Simulation summary

PdCoAs [No. 216], lattice fixed to that of RuPdAs by PBEsol+DMFT => maximum long-time d-shell magnetic moment in the paramagnetic phase 0.463 Bohr magnetons, max. instantaneous d moment 1.537 Bohr magnetons, quasiparticle mass enhancement 1/Z 1.676
Ir₃Ru [No. 47] by PBEsol => near-Fermi-level density of states (DOS, window half-width ≈ 0.2 eV) 0.946 states/eV per atom, arithmetic mean of the Voigt and Reuss shear moduli 251.8 GPa, E_Hill 619.2 GPa, isotropic Poisson ratio (VRH) 0.230, v_L (polycrystal) 5.950 km/s, transverse elastic wave velocity in the polycrystal 3.525 km/s
K₂SiCl₆ [No. 225] by WC => arithmetic mean of the Voigt and Reuss shear moduli 8.98 GPa, E_Hill 22.70 GPa, elastic stiffness c11 24.16 GPa, elastic stiffness c12 11.90 GPa, elastic stiffness c44 11.61 GPa
MoRuSi₄C₆ [No. 156] by AM05 => near-Fermi-level density of states (DOS, window half-width ≈ 0.4 eV) 0.288 states/eV per atom
GaIn₃Ca₂Te₈ [No. 6] by r2SCAN (remark: without LO-TO splitting) => highest-frequency Γ mode without LO–TO splitting 216 1/cm
GaMg₃Sr [No. 63] by r2SCAN+D3(BJ) => calculated electronic band gap 0.0 eV
InPS [P21/m] by r2SCAN => mass density 4.760 g/cm^3, average distance from each atom to its closest neighbor 2.504 angstrom, a 3.981 angstrom, b-axis length 3.689 angstrom, lattice parameter c 8.485 angstrom, angle between the a and c axes of the conventional cell 95.25 deg
MgRh5 [R32] by r2SCAN => volume per atom 14 Å3/atom